First-principles data

Formula, Space group, Case, Functional, Remark, Result
h-BN, P63/mmc, "beryllium–silicon complex (BeB–SiB), at the measured lattice, charge +1, spin 1/2, about C1 symmetry, nucleus: B with 3 N at 1.42 to 1.46 Å, 1.46 Å from the atom with the most spin", DFT-HSE06, in a test radical the isotropic part was over 25% off the all-electron value, principal ¹¹B hyperfine coupling constant of smallest magnitude -13.0 MHz; intermediate-magnitude principal value of the ¹¹B hyperfine tensor -20.6 MHz; ¹¹B principal hyperfine component Azz (largest in magnitude) -23.8 MHz; core contribution to A_iso(¹¹B) 3.24 MHz
one extra W atom in 7% F fluorosilicate glass (SiOF), -, "q = +3, midgap Fermi level, mean over the most stable site in each supercell", DFT-r2SCAN, not checked against measurements; the glass is a bond-switching model, solution energy referenced to bulk W 10.03 eV; solution energy (atomic W reference) 2.10 eV
a-In-Ga-O (cation ratio In:Ga = 3:1), -, "In atom (bonded to 5 O; to 4 O without the defect; 3.83 Å from the defect) at an O vacancy holding one H (charge +1; as H on metal; the missing O was bonded to 2 In and 2 Ga; nearest metals Ga at 1.9 Å, In at 2.3 Å, Ga at 2.4 Å, In at 2.5 Å and Ga at 3.4 Å)", LAK on r2SCAN geometries, "such values missed their lab check, which had only other elements; a learned potential made the glass; the structure isn't a minimum in HSE06; includes a lasting rearrangement of the glass", ¹¹⁵In NQCC (C_Q) -161 MHz
LaAlO3 in the amorphous state, -, "reaction Al-O + H2 → Al-H + H-O of one molecule with one Al-O bond, at a 1.76 Å scissile bond chosen as representative, where the attacked aluminum has 4 O ligands and the leaving oxygen binds 2 Al and 1 La at 113° and 125° to the bond", r2SCAN+rVV10, this method missed its lab check on reaction energies; a learned potential made the glass; other bonds change too; the search is unsure in glasses with a metal; the attacked bond doesn't fully break, "energy of reaction from the separated gas molecule and glass, negative when energetically favored 1.59 eV"
W, Im-3m, dissolved Sc, RPBE on r2SCAN geometries, the same calculation in r2SCAN missed its lab check on differences between solutes, "equilibrium Ea for diffusion via vacancies, from the ground-state site 4.84 eV"
"bare tetragonal SrTiO3(001), SrO-ended", -, "ordered monolayer of the thiol C4H10S (R-SH → RS* + H*, R = butyl, H* on a surface anion), coverage 3.3 molecules nm⁻², 1 per surface cell", rev-vdW-DF2, this kind of calculation missed its lab check; such changes were mostly too negative, "change in work function after coating, taken as the vacuum-level step with band bending neglected 2.20 eV"
bare AlN(11-20), -, "neutral Be atom on Al's site, 1.07 nm² supercell", HSE06-D3(BJ)//r2SCAN+rVV10, "includes a rearrangement of the surface; its k-points omit Γ, so the gap may be too wide", "theoretical gap of the thin slab with its surface states (with Be in the fourth atomic layer) 1.69 eV; highest occupied level of the slab (with Be in the fourth atomic layer, relative to vacuum) -6.33 eV; lowest unoccupied level of the slab (with Be in the fourth atomic layer, relative to vacuum) -4.64 eV; theoretical gap of the thin slab with its surface states (with Be in the fifth atomic layer) 1.72 eV; highest occupied level of the slab (with Be in the fifth atomic layer, relative to vacuum) -6.56 eV; lowest unoccupied level of the slab (with Be in the fifth atomic layer, relative to vacuum) -4.83 eV"
amorphous Ta30Si45C25, -, "melt-quenched, atoms at rest", r2SCAN + Kubo-Greenwood on PBEsol geometries, this method missed its lab check on glasses; glasses richer in Si come out far too low; some light atoms bonded to each other; not fully relaxed; a learned potential made the glass, residual dc resistivity 208 micro-ohm cm
aqueous cleavage of the Si-O bond of Si(OH)3-OPO(OH)2 (a cluster model of phosphosilicate glass) by HF with HCl, -, "3 additional explicit water molecules, 1 M preassociated etchant, associative pathway", r2SCAN-D4/SMD//B3LYP-D4, this method missed its lab check; the change with temperature is unreliable, log10 of the Eyring rate constant per bond (s⁻¹) at 80 °C and 1 M preassociated etchant 6.9
clean Ir(111) surface, -, "Cl atom (bonded to Si) of intact adsorbed SiCl2, areal coverage of 0.98 per square nanometer", r2SCAN ΔSCF on r2SCAN+rVV10 geometries, "its lab check passed, but had no case like this; at best metastable, as a reacted form is lower", "binding energy of the Cl 2p3/2 photoemission line (zero at the Fermi level, calibrated using one measured line) 198.88 eV"
single Co adatom on the Mo(110) surface whose outermost layer is one-quarter Ag, -, -, RPBE, not checked against measurements; functionals disagree on its spin; the added element's arrangement is assumed, adatom migration barrier for hopping in the most favourable direction 1.086 eV; exchange diffusion barrier with a surface atom 1.140 eV
a-In-Ga-O (cation ratio In:Ga = 1:5), -, "In atom (neighbours O at 2.07, 2.10, 2.16, 2.17, 2.19 and 2.33 Å; nearest metal Ga at 3.11 Å), non-defective cell, melt-quench realization 4", r2SCAN ΔSCF, not checked against measurements; a learned potential made the glass, ΔBE(In 3d) relative to the In mean in the defect-free film -0.30 eV